Computed values

DFT-PBEsol predicts that B2FeW [Pnma] (-1% uniaxial strain along [001]) has an electronic DOS in a window of about ±0.4 eV centered on the Fermi energy of 0.453 states/eV per atom, an E_strained − E_unstrained of 0.953 meV/atom and a uniaxial stress σ (positive in tension) of -3.529 GPa.
rev-vdW-DF2 gives Ir3MnO8 [R-3m] (+1% uniaxial strain along [11-20]) an electronic DOS in a window of about ±0.4 eV centered on the Fermi energy of 0.696 states/eV per atom, a spin polarization near EF of 1.36 %, a maximum local spin moment of 2.845 μ_B, an E_strained − E_unstrained of 0.840 meV/atom and a uniaxial stress σ (positive in tension) of 2.453 GPa.